Calculated properties

Mg₀.₇₅Cu₀.₂₅WO₄ (P2/c, #13), random-alloy phase | r2SCAN | net spin moment m_s 0.00 μB per atom | (V − V_Vegard)/V_Vegard -0.6 %
Bi2Ge0.75Mn0.25Te4 (R-3m), random alloy | r2SCAN+rVV10 | net spin moment m_s 0.00 μB per atom | (V − V_Vegard)/V_Vegard -0.2 %
MgV₁.₅Al₀.₅O₄ (I4₁/a, #88), random-alloy phase | r2SCAN+U | net spin moment m_s 0.00 μB per atom | (V − V_Vegard)/V_Vegard 0.1 %
Gd0.125Y0.875NbO4 (C2/c), random alloy | r2SCAN | net spin moment m_s 0.00 μB per atom
Gd0.25Y0.75NbO4 (C2/c), random alloy | r2SCAN | net spin moment m_s 0.00 μB per atom
Gd₀.₅Y₀.₅NbO₄ (C2/c, #15), random-alloy phase | r2SCAN | net spin moment m_s 0.00 μB per atom
Gd0.875Y0.125VO4 (I41/amd), random alloy | r2SCAN | net spin moment m_s 0.00 μB per atom